- NiCu2, (111) slab, thickness of about 13 Å, with substitution of the outermost Cu by Pt: RPBE mean density of states in a window of roughly ±0.2 eV centred on EF 1.006 states/eV per atom, spin polarization near EF -58.79 %, largest on-site spin moment 0.729 μ_B
- MoGeSi in I4mm, (1 1 0)-oriented surface, thickness t = 11.5 Å: rSCAN mean density of states in a window of roughly ±0.2 eV centred on EF 0.459 states/eV per atom
- Ti3CN2 in Immm: WC mean density of states in a window of roughly ±0.2 eV centred on EF 0.361 states/eV per atom
- MgLuYAl in F-43m, (1 1 0)-oriented surface, thickness t = 5.1 Å: PBE mean density of states in a window of roughly ±0.2 eV centred on EF 1.410 states/eV per atom
- ZrTiN2 in R-3m: r²SCAN mean density of states in a window of roughly ±0.2 eV centred on EF 0.393 states/eV per atom, average band velocity magnitude at EF 6.804 10⁵ m/s
- Mo in Im-3m, (111) surface, 4.6 Å film: PBE (remark: doubtful) mean density of states in a window of roughly ±0.2 eV centred on EF 0.694 states/eV per atom
- AgAl in R-3m, (11-20)-oriented surface, thickness t = 10.4 Å: PW91 mean density of states in a window of roughly ±0.2 eV centred on EF 0.386 states/eV per atom
- InGaP2 in R-3m, (11-20)-oriented surface, thickness t = 5.6 Å: PBEsol mean density of states in a window of roughly ±0.2 eV centred on EF 0.688 states/eV per atom
- InPN2 in P3m1, 2D sheet, 1-layer: LDA mean density of states in a window of roughly ±0.2 eV centred on EF 0.218 states/eV per atom
- D03 Fe3Ga in Fm-3m: PBEsol mean density of states in a window of roughly ±0.2 eV centred on EF 0.832 states/eV per atom, average band velocity magnitude at EF 2.601 10⁵ m/s, spin polarization near EF -38.85 %, largest on-site spin moment 2.378 μ_B; vs observed: ordered moment = 1.5 μB (for Fe, 298 K, site A)
- TiGeSi in F222, (110) surface, 8.5 Å film: PBE mean density of states in a window of roughly ±0.2 eV centred on EF 0.576 states/eV per atom
- WMo2C3 in P-6m2, (11-20) surface, 5.8 Å film: r²SCAN mean density of states in a window of roughly ±0.2 eV centred on EF 0.527 states/eV per atom
- CoSO in P3m1, sheet, 3 layers: PBE+D3(BJ) mean density of states in a window of roughly ±0.2 eV centred on EF 0.893 states/eV per atom, spin polarization near EF -15.86 %, largest on-site spin moment 0.682 μ_B
- Cu, (110) film, about 8 Å thick, with Ni for the outermost Cu: PBEsol (remark: doubtful) mean density of states in a window of roughly ±0.2 eV centred on EF 1.096 states/eV per atom
- Fe3Sn in P6_3/mmc, (0001)-oriented surface, thickness t = 4.3 Å: WC mean density of states in a window of roughly ±0.2 eV centred on EF 1.166 states/eV per atom, spin polarization near EF -62.11 %, largest on-site spin moment 2.567 μ_B
- TaW in Cmmm, (0 1 0)-oriented surface, thickness t = 9.2 Å: WC mean density of states in a window of roughly ±0.2 eV centred on EF 0.829 states/eV per atom